monoclinic Tl3CuZn2F9 [C2/m] / r2SCAN+U / electric field gradient Vzz at Cu -25.4 ×10²¹ V/m² / ηQ(Cu) 0.01 / absolute value of the nuclear quadrupole coupling constant of copper 135 MHz / highest nuclear quadrupole resonance frequency of copper 67.5 MHz / electric field gradient Vzz at Zn -1.77 ×10²¹ V/m² / ηQ(Zn) 0.06
BaFeNiAs2 [I-4m2] / r2SCAN / absolute value of the nuclear quadrupole coupling constant of arsenic 24.0 MHz / highest nuclear quadrupole resonance frequency of arsenic 12.1 MHz
tetragonal La4Sb2N [I4/mmm] / r2SCAN+rVV10 / unscreened intraband plasma energy 2.86 eV / smallest eigenvalue of the unscreened plasma frequency tensor 2.36 eV / energy of the lowest-lying plasmon 12.23 eV / absorptance averaged over the solar spectrum in the opaque limit 60 % / T_vis of a 10 nm film 46 % / width of the hyperbolic region 0.00 eV
tetragonal Sr2Ni4SnGe3 [P-4m2] / r2SCAN / E_f -0.45 eV atom⁻¹
cubic Sr2MgAl [Fm-3m] / r2SCAN / Sr–Al nearest-neighbor distance 3.51 Å / Sr–Mg nearest-neighbor distance 3.51 Å
BiCoRuO6 [P312], 99Ru Mössbauer spectrum / r2SCAN / Ru isomer shift relative to Ru metal 0.12 mm/s / signed quadrupole coupling constant (QCC) of Ru 0.23 mm/s / electric field gradient Vzz at Ru 2.92 ×10²¹ V/m² / ηQ(Ru) 0.00
monoclinic RbSrRuO3 [C2/m] / r2SCAN / calculated band gap 0.94 eV
triclinic C4H10N8O6 [P-1] / r2SCAN+rVV10 shifted to the HSE06 gap / static refractive index n(0) 1.80 / high-frequency dielectric constant 3.24 / index of refraction n for 589 nm light 1.89 / long-wavelength Δn 0.514 / birefringence at a wavelength of 589 nm 0.649 / Abbe no. 8.8
hexagonal Y2Co3Ge [P6_3/mmc] / r2SCAN / unscreened plasma frequency 2.42 eV / rms Fermi velocity ⟨v_F²⟩^(1/2) 2.81 ×10⁵ m/s / λ × ρ0 26.0 ×10⁻¹⁶ Ω m² / ħω_p,min 2.08 eV / maximum plasma frequency 2.97 eV / product of bulk resistivity and mean free path (ρ0λ) along the optimal axis 19.1 ×10⁻¹⁶ Ω m²
Co3Rh2Ga8 [Cmmm] / r2SCAN / Ga 4p orbital occupancy per atom 2.1 / mean energy of the filled gallium 4p states measured from the Fermi level -3.88 eV
triclinic Ge7Si25 [P1] / r2SCAN / stiffness matrix element C44 79.2 GPa / stiffness matrix element C55 79.3 GPa / stiffness matrix element C66 50.9 GPa / stiffness matrix element C14 0.0 GPa / stiffness matrix element C15 -0.1 GPa / stiffness matrix element C16 0.1 GPa
tetragonal Pa2MoSi2 [P4/mbm] / r2SCAN / interband ε2 at 0.5 eV 91 / interband ε2 at 0.75 eV 57 / interband ε2 at 1 eV 58 / interband ε2 at 1.25 eV 38 / interband ε2 at 1.5 eV 31 / interband ε2 at 2 eV 25
monoclinic Na4PbGe2Te6 [C2] / r2SCAN+rVV10 shifted to the HSE06 gap / n(589 nm) at 29° from c 3.22 / index of refraction for b-polarized light (589 nm) 3.55 / index of refraction at 589 nm along a principal axis tilted 12° from a 3.58
rhombohedral Zr2B [R-3m] / r2SCAN / shortest B–B distance 1.85 Å / Zr–B nearest-neighbor distance 2.52 Å / shortest Zr–Zr distance 3.14 Å
Heusler Ru2MnSi [Fm-3m] / r2SCAN / maximum spin moment within an atomic sphere 3.29 Bohr magnetons
Rb2PbSnSb2 [P3m1] / r2SCAN+rVV10 / ab-plane hole mass 0.54 m0 / effective hole mass along the crystallographic c axis 0.18 m0